Simulation summary

Formula  Space group  System  Functional  Remark  Result
Al(CH3)2Cl adspecies on the Al termination of Al3Ta(110)  -  -  detailed balance with unit sticking on r2SCAN+rVV10//rev-vdW-DF2  the same calculation in rev-vdW-DF2 missed its lab check on binding energies  log10 of the desorption rate constant in s⁻¹ (200 °C) 0.7; log10 of the desorption rate constant in s⁻¹ (300 °C) 3.7; log10 of the desorption rate constant in s⁻¹ (400 °C) 5.7
Ru(acac)2(CO)2 adsorbed on Ru(0001) precovered with 5.7 NH per nm²  -  1.59 nm² cell, acac: acetylacetonate  rev-vdW-DF2  -  shortest bond from adsorbate Ru to surface Ru 2.94 Å; shortest bond from adsorbate C to surface Ru 1.93 Å; shortest bond from adsorbate O to surface Ru 2.11 Å; longest C-C bond length within the adsorbate 1.51 Å; longest Ru-O bond length within the adsorbate 2.13 Å; longest C-O bond length within the adsorbate 1.36 Å
OH/H-terminated Si(100)-(2×1) (one of each per dimer, all OH on the same side of the dimer row)  -  C atom (in a molecule with no bond to the surface; bonded to 3 H and C) of intact adsorbed EtOH, adsorbate coverage of 0.85 per nm²  HSE06 ΔSCF on r2SCAN+rVV10 geometries  -  core-level C 1s binding energy (from the vacuum level of the adsorbate-free surface, calibrated to one measured line) 289.52 eV
organosilicate glass (SiCOH) with one methyl group to each Si (modelled as Si22C22O33H66)  -  one N2 molecule, at one cell's bottleneck, centred 1.81 Å from the nearest atom of the undisturbed glass, closest contact N to H 2.46 Å  r2SCAN+rVV10  the glass is a bond-switching model; one of the path's saddles is unconfirmed, so the barrier may be too low  length of the hop over the barrier 3.2 Å; largest net move of an atom of the glass in the hop over the barrier 2.8 Å; barrier of that single hop from its shallower side (at coarser settings) 0.09 eV; barrier of that single hop from its deeper side (at coarser settings) 0.15 eV
amorphous Ta2O5 surface bearing 4.7 OH groups per nm²  -  reaction O-H* + Ru(EtCp)2 → O-Ru(EtCp)* + EtCpH (Ru(EtCp)2 = bis(ethylcyclopentadienyl)ruthenium) at a full inhibitor layer of trimethoxy(propyl)silane (bound by Si(nPr)(OMe)3 + H* → SiC5H13O2* + CH4O; 1.6 per nm²), 1.27 nm² surface unit cell  rev-vdW-DF2//r2SCAN+rVV10  not checked against measurements; one patch of a glass that a learned potential made; the slab has a lower form  reaction energy (from the separated reactants to the adsorbed products) 0.93 eV
clean GaSb (110)  -  reaction P (adatom) + Sb (top layer) → P (top layer) + Sb (adatom) (an adatom's exchange into the top layer), surface cell area 1.58 nm²  RPBE//r2SCAN+rVV10  not checked against measurements; a lower path may exist  activation barrier 0.72 eV; reverse barrier 0.94 eV
freestanding (101)-oriented tetragonal HfO2 (P42/nmc) thin film with a thickness of 5 cation layers  -  reference cell for hkl: 3.6 × 3.6 × 5.2 Å, adsorbate loading per face: 5 H2O per 45 Å²  r2SCAN+rVV10  not checked against measurements  energy of the crystal that it was cut from relative to the bulk monoclinic (P21/c) phase 127.8 meV per cation
clean molybdenum (110) surface  -  inhibitor layer of methanethiol (bound by MeSH → CH3S* + ½ H2), 1.54 nm² surface unit cell  r2SCAN+rVV10  this method missed its lab check on layers' densities and losses; its electronic state is in doubt  reaction energy per added molecule (from 5.2 to 6.5 per nm²) -1.87 eV; reaction energy per added molecule (from 6.5 to 7.2 per nm²) -1.48 eV; reaction energy per added molecule (from 7.2 to 7.8 per nm²) -1.24 eV; reaction energy per added molecule (from 7.8 to 8.5 per nm²) 0.12 eV
a-SiO2 (1.4 free OH nm⁻²)  -  etch step (*O)3Si(OH) + H2O(g) → (*O)2Si(OH)2 + *OH (H2O breaking the Si-O back bond), initial coordination shell of the reacting Si: 4 O at 1.62, 1.64, 1.64 and 1.66 Å, scissile bond 1.66 Å, supercell area 1.45 nm²  r2SCAN+rVV10  not checked against measurements; one patch of a glass that a learned potential made; one site of one small amorphous model; the surface is metastable, as it has a lower form  adsorption energy before reaction (negative if bound) -1.16 eV
surface reaction CH2CH* → CH2C* + H* on the Si-terminated IrSi(011) surface (axes b < a < c)  -  -  optB88-vdW//rev-vdW-DF2  not checked against measurements  reaction energy (each species adsorbed separately) 0.41 eV
clean surface of InGaZnO4 in the amorphous phase  -  C atom (in C6H15InN; bonded to 2 H, N and C) of reacted (3-dimethylaminopropyl)dimethylindium (split into C6H15InN (on O) and CH3 (on In)), adsorbate coverage of 0.86 per nm²  HSE06 ΔSCF on r2SCAN+rVV10 geometries  not checked against measurements; one small patch, and a learned potential made the glass; other products may be lower  core-level C 1s binding-energy shift (relative to C bonded to 2 H, N and C in gaseous InMe2(dmp)) 0.10 eV
AlN(10-10), with one F on each top Al and one H on each top N, after replacing 6.5 N per nm² by 3 F each  -  reaction N(surface) + 3/2 F2(g) → 3 F(surface) + 1/2 N2(g), 0.93 nm² cell  RPBE//r2SCAN+rVV10  not checked against measurements; a rebuilt layer, which a real surface needn't reach  mean reaction energy (from zero up to this coverage) -9.92 eV
dissociation of adsorbed CHOH into COH* and H* on Si-terminated NbSi2(10-12)  -  -  rev-vdW-DF2  -  C-H distance in the transition state (breaking bond) 1.47 Å; magnitude of the transition state's imaginary frequency (rigid slab) 834 cm-1; net Bader charge on the adsorbate in the transition state -1.25 e; zero-point correction to the forward barrier -0.15 eV
cubic BAs  -  sodium-for-boron substitution  r²SCAN  -  distance from the Na atom to its nearest neighbour, B (charge -1) 2.33 Å; displacement of the Na atom from the lattice site (charge -1) 1.66 Å; distance from the Na atom to its nearest neighbour, B (charge -2) 2.30 Å; displacement of the Na atom from the lattice site (charge -2) 1.73 Å
BH adsorbed on Rh(111) precovered with 13.9 F per nm²  -  1.01 nm² cell  optB88-vdW//rev-vdW-DF2  the same calculation in rev-vdW-DF2 missed its lab check on clean surfaces; an adsorbed state may be short-lived  formation energy (against BH3(g) and H2(g)) -0.66 eV; change in adsorption energy from the clean surface (positive if weaker) 1.18 eV
amorphous indium gallium zinc oxide with an atomic ratio of In:Ga:Zn = 1:1:4  -  O atom (bonded to 2 In and 2 Zn; 2.75 Å from the defect) at an O vacancy (charge +2; the missing O was bonded to 1 In and 3 Zn; nearest metals Zn at 2.0 Å, Zn at 2.3 Å, In at 2.4 Å, Zn at 2.6 Å and Zn at 3.3 Å)  HSE06 on r2SCAN geometries  such values missed their lab check; a learned potential made the glass; the sign means little, as η is near 1  quadrupole coupling C_Q of ¹⁷O 2.51 MHz
Ge  #227  Bi on Ge's site at the 30° Shockley partial, Burgers vector 1/6⟨112⟩, line along ⟨110⟩, glide plane (111), core structure: glide set, with its core atoms paired along the line, one defect per 16.1 Å of line  r²SCAN  this method missed its lab check in Si  binding energy to the dislocation (positive if they attract, charge +1) 0.29 eV
surface reaction CH3C* + O* ⟶ CH2C* + OH* on the Ir(111) slab  -  -  r2SCAN+rVV10//rev-vdW-DF2  not checked against measurements  reaction energy (each species adsorbed separately) 0.37 eV
amorphous Al2O3 bearing 7.2 fluorine atoms per square nanometer  -  S atom (bonded to H and C, and to Al of the surface) of intact adsorbed EtSH, adsorbate coverage of 0.90 per nm²  r2SCAN ΔSCF on r2SCAN+rVV10 geometries  its lab check passed, but had no case like this; one small patch, and a learned potential made the glass; the surface is metastable, as it has a lower form; a bond of the surface opens  core-level S 2p3/2 binding energy (from the vacuum level of the adsorbate-free surface, calibrated to one measured line) 170.52 eV
atomic F adsorbed on Al-terminated RuAl(100) precovered with 16.7 F per nm²  -  1.07 nm² surface supercell  r2SCAN+rVV10//rev-vdW-DF2  the same calculation in rev-vdW-DF2 missed its lab check on clean surfaces; the surface itself rearranges; the search may have missed a lower arrangement of the layer  adsorption energy (negative if bound) -4.65 eV; change in adsorption energy from the clean surface (positive if weaker) 1.07 eV
TiAl  #123  L10 structure, in tension along [001], other stresses relaxed  r²SCAN  past the first instability in r2SCAN  strain energy (at 20% tensile strain) 228.6 meV/atom; strain energy (at 22.5% tensile strain) 284.5 meV/atom; strain energy (at 25% tensile strain) 344.7 meV/atom; strain energy (at 27.5% tensile strain) 408.4 meV/atom; strain energy (at 30% tensile strain) 474.6 meV/atom; strain energy (at 32.5% tensile strain) 542.7 meV/atom
gas-phase reaction RuO4 + B(OH)(OSiH3)2 → RuO3(OB(OSiH3)2)(OH)  -  second reactant: a molecular model of boron's hydroxyl; surface modeled: silica  ωB97X-D3(BJ)  a species has a lower, rearranged form  H-O distance (broken bond, in the product) 1.97 Å; H-O Mayer bond order (broken bond, in the product) 0.00; Ru-O distance (new bond in the product) 1.99 Å; Ru-O Mayer bond order (new bond in the product) 0.66; H-O distance (new bond in the product) 0.97 Å; H-O Mayer bond order (new bond in the product) 0.93
β-Si3N4(0001) with a mixed termination of 6.0 NH2 nm⁻² and 6.0 NH nm⁻²  -  etch step (*N)2(*NH)Si(OH) + HF(g) + H2O(g) → (*N)2SiF(OH)···*NH2 + H2O(g) (HF adding across the Si-N back bond (to *NH), with H2O as the proton's relay), 1.50 nm² supercell  HSE06-D3(BJ)//r2SCAN+rVV10 with a ωB97M-V cluster correction  not checked against measurements; a better way to the gas may need less  desorption energy of the gaseous product 0.67 eV
GaN:La (25 cat%), layered hexagonal structure with the layers fixed flat  -  zero stress, one Ga36La12N48 special quasirandom structure (SQS)  r2SCAN+rVV10  -  effective coordination number of Ga 3.4; mean bond length of Ga 1.954 Å; effective coordination number of La 4.3; mean bond length of La 2.389 Å; effective coordination number of N 2.9; mean bond length of N 1.973 Å